DFT results

According to TASK on r²SCAN geometries, SiC (polytype 4H, P63mc) with 3.8×10²⁰ cm⁻³ of Bi impurities at 0.781% occupancy of the Si sublattice (periodic supercell, dopant charge state q = 0, k site next to 4 C, undoped r2SCAN cell parameters, site point group 3m, SOC not included) (remark: not checked against measurements; another form is close in energy, and other methods may prefer it) has an energy shift of the lowest minority-spin split CBM level relative to the undoped host of -0.292 eV, a spectral weight w of the lowest-lying sublevel of the minority-spin conduction-band edge of 13 %, a shift of the second-lowest minority-spin CBM-derived level upon doping of -0.022 eV, a minority-spin spectral weight of the second-lowest level of the split conduction band edge of 66 %, a minority-spin shift of the third-lowest conduction-band-edge sublevel upon doping of 0.093 eV and a spectral weight of the third-lowest level into which the conduction band edge splits, minority spin of 18 %. According to rev-vdW-DF2, CCCHCHO adsorbed on Rh(100) (remark: this method missed its lab check) has an E_form (ref. CH4(g), H2O(g), H2(g)) of 4.27 eV. At the harmonic transition-state theory on RPBE//rev-vdW-DF2 level, the step Ru(acac)2(CO)2* → Ru(CH3C(O)CHC(CH2)O)(acac)(CO)2* + H* on the (0001) face of ruthenium precovered by 12.6 Si atoms per nm² (1.59 nm² cell, acac: acetylacetonate) (remark: the surface itself rearranges; an adsorbed state may be short-lived; the layer has a lower arrangement that the search missed; the search may have missed a lower arrangement of the layer; DFT didn't follow the whole path; may be too fast, as any rise to the separated fragments isn't counted; the reactant is unbound in this method, so this means little) shows a log10(k_1/s⁻¹), forward step, T = 200 °C of -7.6 and a log10(k_1/s⁻¹), forward step, T = 300 °C of -4.4. According to r²SCAN+rVV10, Mg-Sn codoped zincblende GaN with 25% and 25% of the cations replaced, respectively (relaxed lattice parameters and positions (zero stress), one Ga24Mg12Sn12N48 SQS, no configurational averaging) (remark: not checked against measurements) has a ΔE vs. wurtzite (B4) of 19.0 meV per formula unit. According to HSE06 ΔSCF on r²SCAN+rVV10 geometries, a surface O atom (bonded to Hf, and to Zr of the adsorbate; accepting an H bond from O; level with the adsorbate-free surface's top heavy atom) beside the adsorbed product of the step O-Zr(NMe2)3* + H2O → O-Zr(NMe2)2(OH)* + HNMe2 (earlier: Zr(NMe2)4 binds at O-H and loses NMe2 as HNMe2) on surface-hydroxylated m-HfO2(-111) (2.3 OH_t and 2.3 OH_br per nm²) (surface concentration Γ = 0.76 nm⁻²) (remark: its lab check passed, but had no case like this; the product may have lower forms) has a binding energy E_b of the oxygen 1s level with respect to the vacuum level of the surface without adsorbates (calibrated to one measured line) of 534.90 eV and an O 1s relative binding energy (substrate line set to zero) of -0.29 eV. According to HSE06 ΔSCF, a Hf atom (bonded to 5 O at 1.98 to 2.05 Å; 2.9 Å from the defect's centre; 1.2 Å into the amorphous HfO2 from the interface) at an O vacancy with added 2 H (charge +4; 1.0 Å into the amorphous InGaZn4O7 from the interface) in a stack of HfO2 on InGaZn4O7 (both amorphous) (remark: atoms' shifts narrowly missed their lab check; one small model of the interface; includes a wider rearrangement of the stack; the passivant doesn't stay bonded at the defect; the frozen core made Hf's shifts 21% too large in test molecules) has a hafnium 4f binding energy minus its average over the interior of the amorphous HfO2 lacking the defect of 0.23 eV. At the rev-vdW-DF2//r²SCAN+rVV10 level, the reaction 1/2 F2(g) → F(surface) on HfN (100) surface, bare before adsorption, with 29.4 × 10¹⁴ F atoms/cm² adsorbed (cell area 0.81 nm²) (remark: not checked against measurements; a rebuilt layer, which a real surface needn't reach; the slab may be too thin) shows a mean ΔE_rxn from zero up to this coverage of -4.13 eV and a coverage-averaged reaction energy, 19.6 nm⁻² → this coverage of -3.41 eV. According to HSE, Mg on Si's site next to interstitial C in 4H-SiC in P63mc (4H polytype, charge -1, spin 1/2, on the quasi-cubic site of Si, about Cs symmetry, nucleus: C with 3 Si at 1.82 Å and 1 Mg at 2.05 Å, 2.95 Å from the atom with the most spin, mean of 2 alike) has an isotropic ¹³C hyperfine coupling constant of 7.91 MHz, a dipolar part of the ¹³C hyperfine interaction, (A∥ − A_iso)/2 of 1.34 MHz, a spin density integrated over the atom's Voronoi cell of 0.011 electrons, a s-projected spin magnetization within the atom's PAW sphere of 0.001 electrons and a local p-channel spin population (PAW-sphere projection) of 0.005 electrons.